First-principles data

r²SCAN run on cubic Au (Fm-3m), in shear on (110) along [1-10], other stresses relaxed finished: distance between the Au-Au neighbours that the load stretches most (at 0% shear strain) = 2.917 Å, distance between the Au-Au neighbours that the load stretches most (at 1.4% shear strain) = 2.927 Å, distance between the Au-Au neighbours that the load stretches most (at 3.5% shear strain) = 2.944 Å, distance between the Au-Au neighbours that the load stretches most (at 7% shear strain) = 2.978 Å, distance between the Au-Au neighbours that the load stretches most (at 10.5% shear strain) = 3.016 Å, distance between the Au-Au neighbours that the load stretches most (at 12.2% shear strain) = 3.035 Å